Compound; Space group; Case; Method; Largest spin moment on one atom [μB]; Magnetocrystalline anisotropy (positive for an easy axis) [meV/atom]; Magnetocrystalline anisotropy per volume (positive for an easy axis) [MJ/m³]; Orbital moment of the most magnetic element [μB]; Energy relative to the unstrained cell [meV/atom]; Mean in-plane stress, positive in tension [GPa]
Cs2NaMnH6; P-3m1, #164; under biaxial strain of -3% in the (0001) plane; DFT (PBEsol); 2.074; -0.056; -0.514; -0.017; 4.383; -1.196